crystal & symmetry & system & functional & remark & result & observed \\
\hline
HgCd$_2$S$_2$Se & Imm2 & - & DFT-PBEsol & - & bulk modulus 58 GPa & - \\
rocksalt lithium fluoride & - & uniaxial strain ε = +1.6% along [001] & HSE06@PBE & - & calculated band gap 11.37 eV & unstrained LiF (Fm-3m): band gap 13.6 eV (direct, at zone centre) \\
LuCsF$_4$ & R$\bar{3}$m & - & DFT-PBE & doubtful & lowest optical phonon at the zone centre (negative if imaginary) 40.06 cm⁻¹ & - \\
SnHfSr$_2$O$_6$ & C2/m & pressure: 12 GPa & DFT-PBEsol & - & volume 12.5 Å³ per atom & - \\